DFT results

| compound | symmetry | theory | electron effective mass [m_e] |
|---|---|---|---|
| C10H14 | P21/c | r2SCAN+rVV10 | 4.40 |
| Al4GeS7 | Pmn21 | r2SCAN meta-GGA | 0.93 |
| Ba6Er2Ga4O15 | P2/c | r2SCAN meta-GGA | 0.49 |
| CrH16C8O2Br2 | P-1 | r2SCAN+rVV10 | 13.00 |
| C18H48Ge5 | R3 | r2SCAN+rVV10 | 0.89 |
| MgNiCm2O6 | R-3 | r2SCAN+U | 2.20 |
| C5H9NO6S | P-1 | r2SCAN+rVV10 | 6.90 |
| Cs2K2HgBi2 | R-3m | r2SCAN+rVV10 | 0.27 |